DFT results

| Compound | Case | Theory | Remark | Result |
|---|---|---|---|---|
| a free-standing (100) film of 6 cation layers cut from antipolar orthorhombic (Pbca) ZrO2 | indexed on a 10.1 × 5.3 × 5.1 Å cell, with 1 × (O added as a peroxide) on each face per 27 Å² cell | one-shot HSE06 on r2SCAN+rVV10 orbitals and geometries | not checked against measurements; the k-mesh can miss a band edge | electron affinity (EA) based on the bulk conduction band edge, averaged over the top and bottom surfaces 3.00 eV |
| freestanding HfO₂ membrane with (1̄11) faces and 5 cation layers, derived from the monoclinic P21/c polymorph | at -1.5% biaxial strain, bare | one-shot HSE06 on r2SCAN+rVV10 orbitals and geometries | not checked against measurements; the k-mesh can miss a band edge | electron affinity (EA) based on the bulk conduction band edge, averaged over the top and bottom surfaces 2.38 eV |
| freestanding (011)-oriented Hf₀.₅Zr₀.₅O₂ thin film 10 cation layers thick, cut from the ferroelectric orthorhombic Pca2_1 phase | polar axis c, Hf and Zr in alternate planes, bare | one-shot HSE06 on r2SCAN+rVV10 orbitals and geometries | not checked against measurements; it may have no barrier to the lower form; only metastable; the k-mesh can miss a band edge | electron affinity from the bulk CBM at the positive polar surface 0.24 eV; depth of the bulk conduction band minimum below the vacuum level of the negative polar face 2.70 eV |